Simulation summary

GaAlAsSb in R3m, +2% uniaxial strain along [0001], other dimensions held | PET-OMat-S (machine-learned potential) (remark: without LO-TO splitting) | highest Γ-point phonon frequency: 307 cm-1